DFT results

* Ag-Cu-Al compound Ag<sub>2</sub>Cu<sub>3</sub>Al<sub>3</sub> (space group R32, rhombohedral): hybrid DFT (HSE06) calculated band gap 0.0 eV
* magnesium mercury zinc telluride MgHgZn<sub>2</sub>Te<sub>4</sub> (space group R3m, rhombohedral): r2SCAN-L electron effective mass 0.09 electron masses
* NbZr5C6 (space group P-3m1): hybrid DFT (HSE06) volume 13 Å³ per atom
* Rh-Cu-Ni-Al compound Rh<sub>6</sub>CuNiAl<sub>4</sub> (space group I4/mmm, tetragonal): DFT (r2SCAN) formation energy -0.8 eV per atom
* barium zirconium nitride BaZrN<sub>2</sub> (space group P4/nmm, tetragonal): DFT (PBEsol) (remark: doubtful) static dielectric constant 36
* chromium arsenide CrAs<sub>2</sub> (space group P6<sub>3</sub>/mmc, hexagonal): DFT (PBEsol) lowest optical phonon at the zone centre (negative if imaginary) 66.52 cm⁻¹
* Ti-Ta-Ni compound Ti<sub>3</sub>TaNi<sub>2</sub> (space group Fmm2, orthorhombic): EAM (force field) shear modulus (Hill average) 34.89 GPa, Young's modulus (Hill average) 96.61 GPa, Poisson's ratio (Hill average) 0.385, longitudinal speed of sound in a polycrystal 4.824 km/s, transverse speed of sound in a polycrystal 2.090 km/s, elastic Debye temperature 283.0 K
* Ag5Sn (space group P-62m), -2% biaxial strain in the (0001) plane: DFT (r2SCAN) (remark: doubtful) energy relative to the unstrained cell 8.694 meV/atom